DFT results

LiSi2N3 (Cmc21), (110) surface, 9.2 Å film / PBE / surface formation energy 1.63 J/m^2
trigonal NbVN2 (11-20) (P3m1), 7.8 Å film / PBE / surface formation energy 1.35 J/m^2
trigonal GaAlNP (11-20) (P3m1), 3.5 Å film / PBEsol / surface formation energy 0.45 J/m^2
orthorhombic nickel monosilicide (100) (Pmmn), 10.4 Å film / PBE (remark: doubtful: it includes the strain energy of another functional's geometry) / surface formation energy 1.47 J/m^2
trigonal ordered CuAl0.5Ga0.5O2 (11-20) (P-3m1), 5.9 Å film / PET-OMat-S+D3(BJ) (machine-learned potential) / surface formation energy 1.39 J/m^2
NiB (Cmcm), (100) surface, 7.2 Å film / MACE-MPA-0 (machine-learned potential) / surface formation energy 2.78 J/m^2
tetragonal LaCoSi (100) (P4/nmm), 10.1 Å film / LDA (remark: doubtful: it includes the strain energy of another functional's geometry) / surface formation energy 1.35 J/m^2
fcc cadmium (001), 13.5 Å film / SCAN (remark: doubtful: it includes the strain energy of another functional's geometry) / surface formation energy 0.69 J/m^2 [observed: Cd (phase not stated): mean surface energy 0.67 J/m² (573 K)]